DFT results

r2SCAN meta-GGA gives a (001) slab of Nd$_{3}$Te$_{2}$ (Pnma) a WF of 3.1 eV. r2SCAN meta-GGA gives the (103) surface of YFe2B2 (I4/mmm) a WF of 3.2 eV. r2SCAN meta-GGA predicts that a (110) slab of BaPd$_{2}$PbAs (I4/mmm) has a WF of 3.3 eV. r2SCAN meta-GGA predicts that the (101) surface of InAsTe3 (P21/c) has a WF of 5.1 eV. DFT (PBEsol) gives a (10$\bar{1}$2) slab of SrGaSn (P6$_{3}$/mmc) a WF of 3.6 eV. r2SCAN meta-GGA gives the (0001) surface of Ti8C3N2 (R-3m) a WF of 4.7 eV. r2SCAN meta-GGA gives a (10$\bar{1}$4) slab of Sc$_{17}$TiB$_{36}$ (R$\bar{3}$m) a WF of 3.9 eV. r2SCAN meta-GGA gives a (010) slab of V$_{5}$Te$_{8}$ (C2/m) a WF of 5.0 eV. r2SCAN+rVV10 predicts that a (101) slab of LaPt$_{2}$Si$_{2}$ (P4/nmm) has a WF of 3.0 eV. r2SCAN meta-GGA gives the (211) surface of NbMn (Pm-3m) (no spin) a WF of 3.7 eV. r2SCAN meta-GGA gives a (201) slab of LaPd$_{2}$Ge (Pnma) a WF of 3.6 eV. r2SCAN meta-GGA gives the (112) surface of Ta2Ni3Ru3 (Pmmm) a WF of 4.9 eV.